DFT results

Compound & Symmetry & Case & Theory & Remark & Result & expt. \\
\hline
Sc$_{3}$Zn$_{7}$Ga$_{2}$ & #12 & Cd atom occupying a Ga lattice site (Cd$_\text{Ga}$), on 1 of 6 sublattice sites & r2SCAN & - & lattice constant a 9.086 Å; lattice constant b 5.247 Å; lattice constant c 8.869 Å; mean distance from the doped site to its 6 nearest neighbours 2.688 Å; change in volume per atom 1.028 % & - \\
Co$_{3}$PdNi$_{4}$ & #6 & Fe atom occupying a Co lattice site (Fe$_\text{Co}$) (next to 6 Co, 5 Ni and 1 Pd), on 1 of 12 sublattice sites & HISS & doubtful: the cells may be in different spin or electronic states, so their differences needn't come from the stated change & density of states within about 0.4 eV of the Fermi level 0.210 states/eV per atom; spin polarisation near the Fermi level -3.18 %; net spin moment of the cell 38.43 μB; largest spin moment on one atom 3.350 μB & - \\
Al$_{6}$NAsSb$_{4}$ & #5 & Se atom occupying a Sb lattice site (Se$_\text{Sb}$) (site 1 of 4), on 1 of 16 sublattice sites & HSE06 & - & substitution energy -1.12 eV & - \\
RbO$_{8}$ & #123 & neutral O self-interstitial (O$_\text{i}$), 36-atom host supercell & r2SCAN+D3(BJ) & - & density of states within about 0.4 eV of the Fermi level 0.599 states/eV per atom & - \\
half-Heusler NiMnSb(1 1 0) slab & #216 & 10.3 Å thick film & LDA & - & computed band gap 0.00 eV & bulk NiMnSb (C1_b half-Heusler, F-43m): band gap 0 eV (metallic, no gap) \\
Ta$_{7}$NbC$_{8}$ & #10 & B atom occupying a C lattice site (B$_\text{C}$) (site 4 of 4), on 1 of 16 sublattice sites & AM05 & - & density of states within about 0.4 eV of the Fermi level 0.314 states/eV per atom & - \\
In$_{4}$Te$_{2}$SeS & #160 & As atom occupying a Te lattice site (As$_\text{Te}$) (site 1 of 2), on 1 of 8 sublattice sites & r2SCAN+rVV10 & - & substitution energy 1.20 eV & - \\
VMnGaC & #164 & neutral N interstitial (N$_\text{i}$), 32-atom supercell, elemental reference states & WC & doubtful: it includes the strain energy of another functional's geometry & defect formation energy 0.80 eV & - \\
Cs$_{3}$CdCl$_{5}$ & #140 & neutral Cs self-interstitial (Cs$_\text{i}$), 36-atom host supercell & r2SCAN & - & net spin moment of the cell 1 μB; largest spin moment on one atom 0.291 μB & - \\
ZrNi$_{4}$P$_{2}$(0 0 1) slab & #136 & 7.1 Å thick film & PBEsol & - & surface energy 2.28 J/m2 & - \\
Ag$_{4}$Zn$_{2}$Al & #65 & neutral missing Ag atom (V$_\text{Ag}$) (10-fold site), 28-atom host supercell & r2SCAN & - & mean outward shift of the defect site's first shell of neighbours -0.056 Å; largest shift of a host atom 0.145 Å & - \\
Cd$_{10}$SSe$_{5}$Te$_{4}$ & #1 & As atom occupying a Te lattice site (As$_\text{Te}$) (site 1 of 4), on 1 of 8 sublattice sites & HSE06 & - & computed gap between filled and empty levels 0.000 eV & - \\
BaSrCrO$_{4}$(0 1 0) slab & #11 & 5.8 Å thick film & HISS & - & largest spin moment on one atom 1.627 μB & - \\
MgCrF6 & P312 & - & PET-OMat-S (machine-learned potential) & - & shear modulus (Hill average) 33.98 GPa; Young's modulus (Hill average) 84.59 GPa; elastic constant C11 83.66 GPa; elastic constant C12 34.53 GPa; elastic constant C13 35.93 GPa; elastic constant C33 125.4 GPa & - \\
La$_{6}$C$_{2}$N(0 1 0) slab & #12 & 7.3 Å thick film & PET-OMAD-S (machine-learned potential) & - & surface energy 0.71 J/m2 & - \\
indium gallium aluminum nitride InGaAl₈N₁₀ & P4/m & - & r2SCAN+rVV10 & doubtful: it includes the strain energy of another functional's geometry & energy of mixing from GaAl4N5 and InAl4N5 in the I4/m structure 11.73 meV/atom & - \\
BaCu$_{2}$HfSe$_{4}$ & #23 & - & HSE06 & - & volume 27.5 Å³/atom & - \\
MnAu$_{4}$Ag(1 1 0) slab & #123 & 9.5 Å thick film & HSE06 & not the ground state & net moment 0.80 μB/atom & - \\
chalcopyrite CuInTe$_{2}$ & - & Zr atom occupying a Cu lattice site (Zr$_\text{Cu}$), on 1 of 8 sublattice sites & r2SCAN & doubtful & substitution energy 0.66 eV & - \\
HfTi4C2N3 & R3m & neutral C vacancy (next to 6 Ti), 40-atom cell, from the pure elements & PBEsol & - & defect formation energy 0.96 eV & - \\
BaSrRhO$_{3}$ & #12 & N atom occupying an O lattice site (N$_\text{O}$) (site 2 of 3), on 1 of 18 sublattice sites & r2SCAN & - & substitution energy 4.49 eV & - \\
Rh$_{4}$Zn$_{3}$Sb(1 0 0) slab & #139 & 8.6 Å thick film & r2SCAN & - & surface energy 1.55 J/m2 & - \\
HfZrIr$_{4}$Zn$_{2}$ & #123 & neutral Hf antisite on the Zr site (Hf$_\text{Zr}$), 32-atom host supercell & HSE03 & doubtful & density of states within about 0.4 eV of the Fermi level 0.102 states/eV per atom & - \\
NbW2Mo3 & Cmmm & (010) surface, 19.0 Å film & r2SCAN & - & density of states within about 0.2 eV of the Fermi level 0.800 states/eV per atom & - \\
NbWMo$_{3}$(1 1 0) slab & #107 & 8.9 Å thick film & r2SCAN+SOC & - & density of states within about 0.2 eV of the Fermi level 0.735 states/eV per atom & - \\
orthorhombic CaF$_{2}$ & - & - & r2SCAN & - & mean electron mass 0.58 m_e & - \\
NbPtGe(0 1 0) slab & #62 & 7.9 Å thick film & r2SCAN & - & density of states within about 0.2 eV of the Fermi level 0.769 states/eV per atom & - \\
wolframite-type InVO$_{4}$ & #13 & Fe atom occupying a vanadium lattice site (Fe$_\text{V}$), on 1 of 4 sublattice sites & r2SCAN & - & lattice constant a 4.720 Å; lattice constant b 5.596 Å; lattice constant c 4.954 Å; mean distance from the doped site to its 6 nearest neighbours 1.855 Å; change in volume per atom -0.812 % & - \\
Ba$_{2}$HgAsSb(1 0 0) slab & #11 & 15.3 Å thick film & HSE06 & - & computed smallest direct gap 0.834 eV & - \\
In$_{2}$GaPSb$_{2}$ & #119 & - & PET-MAD-S 1.6 (machine-learned potential) & - & lowest optical phonon at the zone centre (negative if imaginary) 50.54 cm⁻¹ & - \\
MoNi$_{2}$Si$_{3}$ & #26 & - & r2SCAN & - & lattice constant a 3.414 Å; lattice constant b 8.658 Å; lattice constant c 5.187 Å & - \\
FeTeO$_{3}$F(0 0 1) slab & #14 & 6.2 Å thick film & PBEsol & not the ground state & electron affinity 4.85 eV & - \\